HISS run on one added water molecule (whole or as two hydroxyls) in amorphous InGaZnO4 of low density (4.75 g/cm³), at a site beside a void where it rests at charge 0 as two hydroxyls, with O bonded to In at 2.08 Å, In at 2.10 Å, and O bonded to In at 2.03 Å (remark: a learned potential made the glass; not checked against measurements, and a related check on crystals missed; one site in one model) finished: energy as two hydroxyls less that as the whole molecule = -0.63 eV